trigonal Pt2Ni3Pb4 (No. 156), biaxial ε∥ = -2.25%, (0001) plane | DFT-r2SCAN | computed band gap Eg 0.00 eV
CsBrF2 (R-3m) | PBEsol+SOC | computed band gap Eg 2.97 eV
rhombohedral CuAl2Se4 (No. 166) | HSE06+D3(BJ) | computed band gap Eg 0.00 eV
cubic CmPt2 (No. 227), +1% axial strain along [111] at fixed cross-section | rVV10 | computed band gap Eg 0.00 eV